Computed values

Calculations on an O atom (bonded to 2 Ga and 2 Zn; to 2 Ga and 1 Zn without the defect; 2.70 Å from the defect) at interstitial H (charge -1; as H on metal; nearest metals Zn at 1.6 Å, Zn at 1.8 Å, Ga at 2.8 Å, Ga at 2.9 Å and Ga at 3.1 Å) in amorphous Ga-Zn oxide (Ga:Zn = 1:2) with HSE06 on r2SCAN geometries (remark: such values missed their lab check; a learned potential made the glass; usually not the lowest form at this charge) yield a ¹⁷O NMR quadrupolar coupling parameter C_Q of 4.25 MHz. With r2SCAN+rVV10 with HSE06 band edges, we obtain for Si_{S} in 2H-molybdenum disulfide (P63/mmc, no. 194) (remark: a charge may not be stable; a further charge may be stable) a most positive thermodynamically stable charge state of 0.00 e. With vdW-DF2, we obtain for SiMe3(NHSiMe3) adsorbed on bare NiSi(010), in the setting Pnma, whose b is the shortest axis (coverage 0.44 per nm², reacted: split into SiC3H9 (on Si) and SiC3H10N (on Si), 1 Si-N bond opened) (remark: not checked against measurements; the thin slab distorts; the surface is metastable, as it has a lower form; other products may be lower) an energy change on reactive adsorption of the gas-phase molecule (negative if exothermic) of -1.16 eV. With PBEsol ΔSCF on r2SCAN+rVV10 geometries, we obtain for a Br atom (in Br3Hf; bonded to Hf; accepting an H bond from N; one of 2 alike) of reacted HfBr4 (split into Br3Hf (on N) and Br (on Si)) on amorphous Si3N4 surface with 4.3 NH2 and 4.3 NH groups per nm² (coverage 0.86 per nm²) (remark: not checked against measurements; one small patch, and a learned potential made the glass; the surface is metastable, as it has a lower form; other products may be lower) a Br 3d5/2 core-level shift with respect to Hf-bound Br in gaseous HfBr4 of -2.80 eV. Calculations on the gas-phase reaction BiH2Cl → BiH2 + Cl with ωB97M-V//PBE0-D3(BJ) (remark: not checked against measurements) yield an enthalpy of bond dissociation at 298 K of 296.5 kJ/mol, a reaction Gibbs free energy at 298 K and 1 bar of 261 kJ/mol, a reaction Gibbs free energy at 500 K and 1 bar of 236 kJ/mol and a reaction Gibbs free energy at 700 K and 1 bar of 212 kJ/mol. Calculations on the reaction Si(CH3)3(OSi(OH)3) + HCl → SiCl(CH3)3 + Si(OH)4 in aqueous solution (undissociated molecules at 1 mol/L in pure water, no explicit solvent) with ωB97M-V/SMD//B3LYP-D4 (remark: checked against only a few measurements) yield a ΔG_rxn at 25 °C of -8.8 kJ/mol and an electronic reaction energy ΔE of -5.5 kJ/mol. With harmonic transition-state theory on rev-vdW-DF2, we obtain for Ru(acac)2* → Ru(acac)* + acac* on Ru(10-15) (acac: acetylacetonate) (remark: this method missed its lab check on barriers; the barrier may be too low, as DFT didn't follow the whole path) a log10(k_1/s⁻¹), forward step, T = 200 °C of 9.2, a log10(k_1/s⁻¹), forward step, T = 300 °C of 9.8, a log10(k_1/s⁻¹), forward step, T = 400 °C of 10.2 and a log10 k_b (s⁻¹ per site, unit coverages) at 300 °C of 4.7. With r2SCAN+rVV10, we obtain for a free-standing (100) film of 10 cation layers cut from tetragonal (P42/nmc) HfO2 (indexed on a 3.6 × 3.6 × 5.2 Å cell, bare) (remark: not checked against measurements; it may have no barrier to the lower form; only metastable; the k-mesh can miss a band edge) a two-surface average ionization energy (IE) of 6.20 eV, an E_vac − E_CBM averaged over both faces of 2.33 eV and a calculated VBM–CBM gap (counting any surface states) of 3.88 eV. Calculations on atomic Ru adsorbed on Al-terminated RuAl(100) precovered with 9.3 Al per nm² (1.07 nm² cell) with RPBE//rev-vdW-DF2 (remark: the same calculation in rev-vdW-DF2 missed its lab check on clean surfaces) yield a formation energy referenced to solid Ru of -0.46 eV and a coverage-induced change in adsorption energy from the clean surface (positive if weaker) of -1.57 eV. Calculations on the reaction CH3OH* → CH3O* + H* on Si-terminated Mo5Si3(110) with optB88-vdW//rev-vdW-DF2 (remark: not checked against measurements) yield a reaction energy with each species adsorbed separately of -1.21 eV. With r2SCAN with half a core hole, we obtain for an O atom (neighbours Zn at 1.92 Å (which has 4 O), In at 2.18 Å (6 O), In at 2.23 Å (5 O), In at 2.38 Å (3 O); 3.76 Å from the defect) at an O vacancy (charge 0; the missing O was bonded to 2 In and 1 Zn; nearest metals In at 1.7 Å, Zn at 2.0 Å, In at 2.2 Å, In at 3.1 Å and Zn at 3.8 Å) in amorphous In-Zn oxide (In:Zn = 1:1) (1 eV broadening, energy scale calibrated to ZnO's measured peak) (remark: such values missed their lab check; a learned potential made the glass) an O K-edge XANES onset energy at σ = 0.25 Mb of 531.33 eV, a centroid energy of the O K-edge absorption spectrum between 528 and 548 eV of 538.11 eV, a photon energy of the 1st of 4 absorption maxima at the oxygen K edge of 533.2 eV, an O K-edge absorption peak energy (2nd of 4 peaks) of 535.2 eV, an O K-edge XANES peak position (peak 3 of 4) of 537.0 eV and an O K-edge NEXAFS peak position (4th of 4) of 540.9 eV. With RPA+rSE@PBEsol//r2SCAN+rVV10, we obtain for AlMe3 adsorbed on amorphous InGaZnO4 with 6.9 OH per nm² (coverage 0.86 per nm², intact) (remark: not checked against measurements; one small patch, and a learned potential made the glass; counts from the monomer, though the vapour can be largely dimers; the surface is metastable, as it has a lower form; at best metastable, as a reacted form is lower in r2SCAN+rVV10) an adsorption energy E_ads (negative = exothermic) of -1.74 eV. With TASK on r2SCAN geometries, we obtain for beta-Ga2O3 (C2/m) containing 3.2×10²¹ scandium atoms per cubic centimeter in place of 8.33% of its gallium atoms (periodic array of neutral dopants, site beside 6 O, at the undoped r2SCAN lattice, no spin-orbit coupling) (remark: not checked against measurements) a VBM shift upon doping, with host-core alignment of -0.049 eV, a Bloch character retained by the valence band edge of 97 %, an atom-projected weight of Sc at the valence band edge E_V of 0.2 %, a change in CBM energy due to doping, with the host atom cores as reference of 0.272 eV, a spectral weight retained by the conduction band edge of 93 % and a percentage contribution of scandium to the conduction band minimum (CBM) of 1.1 %. Calculations on the reaction Al(acac)(CH3)* → Al(CH3)* + acac* on Rh(211) (acac: acetylacetonate) with harmonic transition-state theory on optB88-vdW//rev-vdW-DF2 (remark: the same calculation in rev-vdW-DF2 missed its lab check on barriers; DFT didn't follow the whole path) yield a log10(k_1/s⁻¹), forward step, T = 200 °C of 1.0, a log10(k_1/s⁻¹), forward step, T = 300 °C of 3.3, a log10(k_1/s⁻¹), forward step, T = 400 °C of 4.9 and a log10 k_b (s⁻¹ per site, unit coverages) at 300 °C of 4.9. Calculations on the O-loss channel forming IrO3⁻ in DEA to gaseous IrO4 with r2SCAN-D4//ωB97X-D3(BJ) (remark: not checked against measurements) yield a thermochemical reaction threshold ΔE(0 K) of -0.05 eV. Calculations on e + SiF2(NH2) → NH2 + SiF2+ + 2e (dissociative ionization, gas phase) with ωB97M-V//ωB97X-D3(BJ) (remark: not checked against measurements) yield a thermochemical reaction threshold ΔE(0 K) of 13.17 eV. Calculations on the reaction Si-H + NH3 → Si-NH2 + H2 of one molecule with one Si-H bond in a-SiCN:H (39 at.% H, Si36N22C28H54) (at one 1.49 Å bond picked for a low product, with the attacked Si bonded to 1 H, 2 N and 1 C, and the leaving H to 1 Si) with r2SCAN on r2SCAN+rVV10 geometries (remark: the same calculation in r2SCAN+rVV10 missed its lab check on reaction energies; the glass is a bond-switching model) yield a reaction energy ΔE (from the isolated molecule and bare glass, byproduct released as gas, negative if favorable) of -0.55 eV. With CCSD(T)//ωB97X-D3(BJ), we obtain for the gas-phase dissociative ionization e⁻ + SiCl3(NH2) → SiCl3⁺ + NH2 + 2 e⁻ (remark: not checked against measurements) a thermochemical reaction threshold ΔE(0 K) of 12.54 eV. Calculations on the first transition state in the aqueous cleavage of the B-O bond of B(OH)F-OSi(OH)3 (a cluster model of borosilicate glass) by HF2⁻ (3 further explicit waters, etchant at 1 mol/L, associative path; at this point: B-F forms) with ωB97M-V/SMD//B3LYP-D4 yield a WBI of the B–O bond to the leaving group of 0.91, an IAO charge on the central B atom of 1.00 e, an intrinsic atomic orbital (IAO) charge of the departing oxygen of -0.90 e and a B-F WBO (bond being formed) of 0.22. Calculations on the gas-phase reaction Al(CH3CH(CH3)O)(CH3)2 + Si(OCH3)(OSiH3)3 → Al(CH3CH(CH3)O)(CH3O)(CH3) + Si(CH3)(OSiH3)3 (second reactant: a molecular model of a methoxy group; surface modeled: silica) with ωB97X-D3(BJ) yield a length of the reacting Al–C bond in the first reactant of 1.95 angstrom, a BO_Mayer(Al–C) of the reacting bond in reactant 1 of 1.08, a Hirshfeld partial charge on the Al atom of the first reactant of 0.61 e, a Si–O bond length (reacting bond, second reactant) of 1.62 angstrom, a MBO(Si–O) for the reacting bond in the second reactant of 1.24 and a Hirshfeld atomic charge of Si at the reaction center in reactant 2 of 0.6 e. Calculations on the gas-phase dissociation SiCl3(OSiH3) → SiCl2(OSiH3) + Cl with ωB97M-V//ωB97X-D3(BJ) (remark: not checked against measurements) yield a bond strength (BDE, 0 K) of 4.89 eV. With RPBE//r2SCAN+rVV10, we obtain for the reaction HCOOH → O2CH* + H* (by O-H scission) on bare Cu(111) surface (0.88 nm² cell) (remark: not checked against measurements) a ΔE_r for forming the adsorbed products from the non-interacting reactants of 0.05 eV. Calculations on Al-doped anatase TiO2 with 2 Al on the Ti sublattice and 2 Li at interstitial sites per 8 f.u. (lowest arrangement found, stress-free, space group P-4m2, the ideal anatase cell's axes a ≤ b, single domain at 0 K and fixed strain) with r2SCAN+rVV10 with PBEsol's Born charges and ε∞ (remark: this method missed its lab check) yield a mean static relative permittivity of 64.7, a static dielectric constant ε_0 in the a direction of 84.5, a b-axis static dielectric constant of 84.5 and a static permittivity ε_c of 25.0. Calculations on SiC adspecies on the Al termination of Al3Ta(110) with rev-vdW-DF2 yield a d_min(C–Al), adsorbate C to surface Al of 1.94 angstrom, a d_min(C–Ta), adsorbate C to surface Ta of 2.35 angstrom, a d_min(Si–Al), adsorbate Si to surface Al of 2.54 angstrom, a d_min(Si–Ta), adsorbate Si to surface Ta of 2.89 angstrom and a d_C–Si of the adsorbed species of 1.83 angstrom. Calculations on gaseous ZnCl2(NMe3) (name: dichloro(trimethylamine)zinc) with ωB97X-D3(BJ) yield a zero-point energy of 3.442 eV. With DD-PBE0 on HSE06 geometries, we obtain for the (Si_{i} + Sn_{Si}) complex in silicon (charge +1, spin 1/2, about Cs symmetry, nucleus: Si with 5 Si at 2.34 to 2.45 Å, 2.44 Å from the atom with the most spin) (remark: this charge is never the stable one) a net unpaired spin inside the atomic Voronoi polyhedron of 0.046 electrons. With PBEsol on HSE06 geometries, we obtain for the (V_{O} + Ge_{Al}) complex in corundum (alumina) (charge 0, spin 1/2, about C1 symmetry, nucleus: O with 3 Al at 1.82 to 1.93 Å and 1 Ge at 2.05 Å, 2.05 Å from the atom with the most spin) a ¹⁷O A_iso of -80.9 MHz, an axial component of the ¹⁷O hyperfine tensor, (A∥ − A_iso)/2 of -11.4 MHz, a ¹⁷O quadrupole coupling constant of 1.96 MHz and a net unpaired spin inside the atomic Voronoi polyhedron of 0.074 electrons. With ωB97X-D3(BJ), we obtain for an intermediate complex in the gas-phase conversion of PtCl2(CO)2 and SiH4 into Pt(SiH3)Cl(CO)2 and HCl (singlet, whose only reacting bonds are the old Pt-Cl and the new Pt-Si) a scissile Pt–Cl bond distance of 2.32 angstrom, a MBO(Pt–Cl) for the bond broken during the reaction of 0.78, a scissile H–Si bond distance of 2.51 angstrom, a MBO(H–Si) for the bond broken during the reaction of 0.11, a r(Pt–Si) for the bond made in the reaction of 2.35 angstrom and a Mayer bond order (MBO) of the Pt–Si bond created during the reaction of 0.81. With a mean-field microkinetic model on r2SCAN+rVV10//rev-vdW-DF2 (worse than guessing on published processes), we obtain for thermal ALD of TiSi2 on Si-terminated C54-TiSi2(111) using a TiI4/Si2Cl6/H2 pulse sequence (doses: 10 Pa for 2 s then 100 Pa for 10 s then 100 Pa for 10 s, with 5 s purges) (remark: this model missed its lab check; saturation is unsure, as dense layers rebuild the surface; no growth of TiSi2; that may be false, as this functional puts deposition too far uphill) a net growth per cycle (GPC) of Si at 400 °C of -0.15 atoms/nm² and a net growth per cycle (GPC) of Ti at 400 °C of -0.074 atoms/nm². With a collision-limit estimate on ωB97M(2)//PBE0-D3(BJ), we obtain for the gas-phase reaction W(C2Me2)(CO)5 → W(C2Me2)(CO)4 + CO (C2Me2: 2-butyne) (remark: not checked against measurements) an upper-limit estimate of log10(k_∞ / s⁻¹) at T = 200 °C of 8.5, an upper-limit estimate of log10(k_∞ / s⁻¹) at T = 300 °C of 10.0 and an upper-limit estimate of log10(k_∞ / s⁻¹) at T = 400 °C of 11.0. Calculations on the gas-phase dissociation HfCl3(StBu) → HfCl3 + StBu with r2SCAN-D4//ωB97X-D3(BJ) (remark: not checked against measurements) yield a bond strength (BDE, 0 K) of 3.90 eV. With r2SCAN+rVV10, we obtain for the reaction Si-CH3 + H2 → Si-H + CH4 of one molecule with one Si-CH3 bond in hydrogenated amorphous SiC with 42 atomic percent hydrogen (simulated as Si40C44H60) (at one 1.88 Å bond picked for a low transition state and for a low product, with the attacked Si bonded to 2 C and 2 Si, and the leaving C to 3 H and 1 Si at angles of 108°, 109° and 114° to the bond) (remark: the glass is a bond-switching model; other bonds change too) a zero-point correction to E_TS, with the free gas and the empty glass as reference of 0.08 eV.